Computed values

At the PBEsol level, a (100) film of Mg3Si2 (about 8 Å thick, with In for the outermost Mg) shows a work function φ of 3.88 eV.

According to SCAN+rVV10, a (110)-oriented surface of copper arsenide Cu8As (I4/mmm, tetragonal) (10.8 Å film) has a work function φ of 4.70 eV.

According to r2SCAN+SOC, intermetallic IrRh2In3(010) surface (Cmmm, orthorhombic) (13.1 Å film) has a work function φ of 4.69 eV.

According to HSE06, the (110) surface of Hf8Sn (I4/mmm) (13.4 Å film) has a work function φ of 3.98 eV.

According to r2SCAN+SOC, intermetallic WAl(100) surface (P4/nmm, tetragonal) (13.0 Å film) has a work function φ of 4.22 eV.

At the PBEsol level, LaYSeS(11-20) surface (R3m, rhombohedral) (12.1 Å film) shows a work function φ of 2.52 eV.

At the r2SCAN level, the (010) surface of CaPdGe (P21/c) (8.6 Å film) shows a work function φ of 3.48 eV.

At the r2SCAN level, intermetallic Pd4Au4Ag(100) surface (I4/mmm, tetragonal) (16.9 Å film) shows a work function φ of 5.02 eV.

At the r2SCAN level, the (110) surface of Mg2PtSn (P4/mmm) (6.6 Å film) shows a work function φ of 4.11 eV.

At the rev-vdW-DF2 level, a sheet of GeP (P-3m1) (3 layers) shows a work function φ of 4.81 eV.

At the vdW-DF-cx level, the (11-20) surface of Nb4V2Mo3 (P-3m1) (4.5 Å film) shows a work function φ of 4.12 eV.

According to AM05, intermetallic NbV5(10-10) surface (P-3m1, trigonal) (11.1 Å film) has a work function φ of 3.26 eV.

According to LDA, the (100) surface of AgCu5 (Cmmm) (10.9 Å film) has a work function φ of 4.92 eV.

At the r2SCAN level, a film with its surfaces parallel to the (110) planes of ordered PdIn0.5Al0.5 (about 9 Å thick, with Hf for the outermost Al) shows a work function φ of 4.17 eV.

At the r2SCAN+SOC level, a (10-11)-oriented surface of Ir (iridium) (R-3m, rhombohedral) (11.7 Å film) shows a work function φ of 5.47 eV. Experiment gives Ir (fcc, Fm-3m) a work function of 5.27 eV (298 K).

At the LDA level, intermetallic Ag5Cu4(010) surface (Fmm2, orthorhombic) (11.8 Å film) shows a work function φ of 4.49 eV.

At the HSE06+D3(BJ) level, a sheet of TaWMoSe6 (Cm) (2 layers) shows a work function φ of 5.55 eV.

According to MGGAC, a (100) film of Ca2MgPt2 (about 9 Å thick, with Ba for the outermost Ca) has a work function φ of 2.38 eV.

According to HSE06, a film with its surfaces parallel to the (110) planes of intermetallic Y4AgAl3 (about 10 Å thick, with In for the outermost Al) has a work function φ of 3.42 eV.

According to optPBE-vdW, intermetallic PdAu3Sn6(11-20) surface (P3m1, trigonal) (9.0 Å film) has a work function φ of 4.52 eV.

According to r2SCAN, the (001) surface of TiPd2 (I4/mmm) (17.2 Å film) has a work function φ of 4.60 eV.

At the HSE06 level, the (100) surface of Ca2Cu2Ga (Immm) (8.5 Å film) shows a work function φ of 3.13 eV.

At the HSE06 level, a (11-20)-oriented surface of gold tin arsenide AuSnAs (P3m1, trigonal) (3.9 Å film) shows a work function φ of 4.72 eV.

According to HSE06, intermetallic CaMgIn(001) surface (P4/nmm, tetragonal) (16.4 Å film) (remark: doubtful) has a work function φ of 2.95 eV.

At the r2SCAN level, ordered TiIn0.5Al0.5(110) surface (P4/mmm, tetragonal) (4.1 Å film) shows a work function φ of 4.13 eV.

At the PBEsol level, the neutral sulfur vacancy (site 3 of 6) in a sheet of ordered HfS1.5Se0.5 (36-atom cell) (remark: doubtful) shows a work function φ of 4.88 eV.

According to r2SCAN+rVV10, the (110) surface of NbNiCuAl (F-43m) (10.6 Å film) has a work function φ of 4.78 eV.

At the PBEsol level, the (10-10) surface of AuSn2Sb (R-3m) (6.1 Å film) shows a work function φ of 4.27 eV.

According to PBEsol, a film with its surfaces parallel to the (100) planes of intermetallic Pt2Al (about 11 Å thick) has a work function φ of 4.74 eV.

At the TM level, a (100)-oriented surface of barium scandium silicide BaScSi (P4/nmm, tetragonal) (9.5 Å film) shows a work function φ of 2.86 eV.

According to LDA, a (110)-oriented surface of tantalum tungsten silicide TaWSi4 (P4/mmm, tetragonal) (6.8 Å film) has a work function φ of 4.71 eV.

At the HSE06 level, TaTe2Br2(110) surface (C2/m, monoclinic) (11.1 Å film) shows a work function φ of 5.29 eV.